Calculated properties

Ru(C2H5)Cp(CO)2 adsorbed on Ru(0001) precovered with 3.1 C2H5 per nm², 1.59 nm² surface supercell; r2SCAN+rVV10//rev-vdW-DF2 (remark: the same calculation in rev-vdW-DF2 missed its lab check on clean surfaces); adsorption energy (negative values indicate binding) -3.25 eV; change in E_ads with respect to the pristine surface (positive = less strongly bound) 0.07 eV
substrate-free ZrO2 film with a thickness of 6 cation layers, cut parallel to the (100) plane of the polar Pca21 crystal, 26 Å² surface cell with 2 O chemisorbed on each side in a peroxide configuration, polar along [001]; HSE06 on r2SCAN+rVV10 geometries (remark: not checked against measurements; the k-mesh can miss a band edge); ionization energy averaged over both surfaces 8.84 eV; mean electron affinity of the two faces 4.30 eV; theoretical band gap (counting any surface states) 4.5 eV
amorphous In-Ga-Zn oxide (In:Ga:Zn = 1:3:2), Zn atom (neighbours O at 1.87, 1.96, 2.05 and 2.08 Å; nearest metal Ga at 2.79 Å; 2.65 Å from the defect) at interstitial H (charge +1; as a hydroxyl; nearest metals Ga at 2.5 Å, Zn at 2.6 Å, Zn at 2.6 Å, Zn at 2.7 Å and Zn at 2.7 Å); LAK on r2SCAN geometries (remark: such values missed their lab check; a learned potential made the glass); ⁶⁷Zn C_Q -29.0 MHz; EFG asymmetry parameter η 0.22
clean Cu(111) surface, F atom (bonded to C; F-C 1.36 Å; one of 4 alike) of intact adsorbed hexafluorobutadiene, adsorbate coverage of 1.14 per nm²; r2SCAN+rVV10; height above the topmost non-hydrogen atom of the adsorbate-free surface 2.9 angstrom
the reaction Pt(acac)2(g) + 3 SiH2Cl2(g) → PtSi(s) + 2 CH3C(O)CHCCH2(g) + 2 SiCl2(g) + H2(g) + 2 HCl(g) + 2 H2O(g), acac: acetylacetonate; optB88-vdW//rev-vdW-DF2 (remark: this method missed its lab check, putting depositions too far uphill); reaction energy from total electronic energies 5.46 eV; reaction free energy at 200 °C with each gas at 1 bar 1.29 eV; reaction free energy at 300 °C with each gas at 1 bar 0.49 eV; reaction free energy at 400 °C with each gas at 1 bar -0.32 eV
amorphous In-Ga oxide (In:Ga = 3:1), O atom (bonded to 3 In at 2.01 to 2.11 Å), defect-free, quenched sample 2; DFT-r2SCAN (remark: such values missed their lab check; a learned potential made the glass; the sign means little, as η is near 1); NQCC C_Q for ¹⁷O 4.36 MHz; EFG asymmetry parameter η 0.99
ReY2C2 (No. 62), structure optimized with r2SCAN, axes chosen so that c > a > b; PBEsol + Boltzmann transport with a constant mean free path (remark: the same calculation in r2SCAN missed its lab check; the mean Hall coefficient's sign depends on the scattering that is assumed); low-field ordinary Hall constant at 295 K for a field applied along the a direction (positive if hole-like) -6.02 ×10⁻¹⁰ m³/C; initial slope dρ_H/dB of the ordinary Hall resistivity for B ∥ b at 295 K (negative if electron-like) 13.8 ×10⁻¹⁰ m³/C; weak-field ordinary Hall constant at 295 K for a c-axis field (positive if hole-like) -7.34 ×10⁻¹⁰ m³/C; ordinary R_H at 295 K (low-field limit, directional average, negative if electron-like) 0.158 ×10⁻¹⁰ m³/C
a-SiO2 between two Mo(110) contacts (1.8 extra O/nm²), mean line of the regular O atoms 3 to 5.5 Å from the metal in the amorphous SiO2 in a stack; PBEsol ΔSCF on r2SCAN geometries (remark: one small model of the interface; the stack has a lower, rebuilt form; the oxide's binding energies are probably too high); O 1s BE (vs. E_F, calibrated to one measured line) 532.40 eV
MoO2Cl2* on CH3-precovered Mo(110), 3.6 CH3 nm⁻², 1.12 nm² surface supercell; rev-vdW-DF2 (remark: this method missed its lab check on clean surfaces); adsorption energy (negative values indicate binding) -4.44 eV
substrate-free HfO2 film with a thickness of 8 cation layers, cut parallel to the (101) plane of the polar Pca21 crystal, polar along c, each face carrying 2 H2O per 36 Å² cell, with 1 H⁺ fewer on the positive face and 1 more on the negative face; PBEsol on r2SCAN+rVV10 geometries (remark: not checked against measurements; sensitive to the arrangement of H); vacuum level of the positively polarized surface relative to the negatively polarized surface 1.33 eV
intermediate species in the vapor-phase ligand exchange of NbCl5 with AlH3 producing NbHCl4 and AlH2Cl, total spin 0, having both the existing and the new bonds; PBE0-D3(BJ)//ωB97X-D3(BJ) (remark: not checked against measurements); enthalpy at 298 K with respect to the infinitely separated reactants -131.7 kJ/mol
amorphous InGaZnO4, O atom (bonded to 1 In, 2 Ga and 1 Zn; 3.91 Å from the defect) at interstitial H (charge -1; as H on metal; nearest metals Ga at 1.9 Å, In at 1.9 Å, Ga at 3.2 Å, Ga at 3.2 Å and Ga at 3.4 Å); LAK on r2SCAN geometries (remark: such values missed their lab check; a learned potential made the glass; usually not the lowest form at this charge; includes a lasting rearrangement of the glass); NQCC C_Q for ¹⁷O -2.11 MHz
the gas-phase ion-pair formation e⁻ + GeFBr → GeF⁺ + Br⁻ + e⁻; B2GP-PLYP-D3(BJ)//ωB97X-D3(BJ) (remark: not checked against measurements); E_th (thermochemical, 0 K) 7.84 eV
gaseous Ag(PMe3), name: (trimethylphosphine)silver; ωB97X-D3(BJ); q_Hirshfeld(Ag) -0.21 e; Hirshfeld charge on the trimethylphosphine ligand 0.22 e; Hirshfeld spin population on the Ag atom 0.88; Hirshfeld ρ_spin(PMe3) 0.12
reaction in which Br2 oxidizes the Si-Si bond of the silicon model cluster Si(OH)3-SiH3 in water, +3 explicit H2O, 1 M etchant, 1-step oxidation; ωB97M-V/SMD//B3LYP-D4 (remark: this method missed its lab check); largest free energy barrier at 25 °C measured from the reactants or any preceding minimum 82.7 kJ/mol; lg(k/s⁻¹) per bond from Eyring theory at 25 °C and c(etchant) = 1 mol/L -1.7; Eyring log(k_2/M⁻¹ s⁻¹) per bond at 25 °C and infinite dilution -1.7
zinc blende InAs (No. 216), Sb_As, neutral, defect concentration 1 × 10²⁰ cm⁻³; PBEsol (partly with r2SCAN force constants) + T-matrix and Boltzmann transport (remark: the same calculation in r2SCAN missed its lab check; the host's gap nearly or wholly closes in this functional); κ_L reduction at 300 K 19 %; 300 K thermal resistivity rise due to defects 11 m K/kW
pseudomorphic Nb on monolayer WSe2, 1 monolayer; r2SCAN+rVV10; work function Φ 4.41 eV; shortest bond from the contact layer to a substrate Se atom 2.50 angstrom; Bader charge per atom in the first layer 0.59 e; magnitude of the Hirshfeld spin population N↑ − N↓ per atom in the top layer 0.00 μ_B; d-band center of the top layer relative to the Fermi level 0.38 eV
amorphous ternary oxide containing gallium and zinc in a mole ratio of 1 to 2, O atom (bonded to 1 Ga and 2 Zn; 3.60 Å from the defect) at interstitial H (charge -1; as a hydroxyl; nearest metals Zn at 2.3 Å, Zn at 2.4 Å, Ga at 2.6 Å, Ga at 2.6 Å and Ga at 2.9 Å); DFT-r2SCAN (remark: not checked against measurements; a learned potential made the glass; metals trap two of the electrons, and in HSE06 such forms are almost never as stable as charge +1; without the cell's charged background, about 0.2 eV higher per unit of positive charge; with the core hole its sign may differ); initial-state O 1s core-level binding energy shift relative to the O average in the defect-free film -0.07 eV; initial-state O 1s core-level shift (CLS) from the same atom's binding energy in the pristine structure 0.11 eV
SiCl4 on the bare tungsten (110) surface, undissociated, 0.88 molecules/nm²; r2SCAN+rVV10 (remark: at best metastable, as a reacted form is lower in r2SCAN+rVV10); d_min(Cl_ads-W_surf) 2.79 angstrom; largest Si-Cl bond length change upon adsorption 0.024 angstrom
gaseous IrCl2Br, name: bromodichloroiridium; r2SCAN-D4//ωB97X-D3(BJ) (remark: not checked against measurements; a ground state's spin is unsure); adiabatic ionization energy (AIE) 9.13 eV; electron affinity E(optimized neutral) − E(optimized anion) 3.09 eV; VDE of the anion 3.24 eV
the reactant complex of the gas-phase ligand exchange NbCl5 + AlH(CH3)2 → NbHCl4 + Al(CH3)2Cl, singlet; ωB97X-D3(BJ); entropy with respect to the infinitely separated reactants (298 K, 1 bar) -185.9 J/(mol K); d(Nb–C) of the additional bond between the reactants 2.35 angstrom; bond order (Mayer) of the additional Nb···C bonding interaction between the reactants 0.72; d(Nb–H) of the additional bond between the reactants 2.30 angstrom; bond order (Mayer) of the additional Nb···H bonding interaction between the reactants 0.12; Hirshfeld charge of the first reactant fragment 0.05 e
gas-phase dissociative electron attachment e⁻ + GaMe(NHtBu) → Ga(NHtBu) + CH3⁻; B2GP-PLYP-D3(BJ)//ωB97X-D3(BJ) (remark: not checked against measurements); E_th (thermochemical, 0 K) 1.13 eV
GeSi3 (P-4m2), interstitial K, an ordered alloy, in the growth that favours it most, with chemical potentials relative to the elements of -0.58 eV for K; r2SCAN with HSE06 band edges + a hydrogenic model with r2SCAN's band mass (remark: a lower state may be missing; not checked against measurements); E_form at the VBM (q = 0) 4.87 eV
pristine (0001) facet of α-phase Al2O3, surface Al atom (bonded to 3 O and H; 0.3 Å above the adsorbate-free surface's top heavy atom; one of 2 alike) beside reacted SiH4 (split into SiH3 (on Al and O) and H (on Al)), adsorbate coverage of 0.73 per nm²; r2SCAN on r2SCAN+rVV10 geometries (remark: other products may be lower); initial-state Bader charge of Al (no core hole) 2.45 e; Bader charge of Al with the core hole (hole charge included) 2.82 e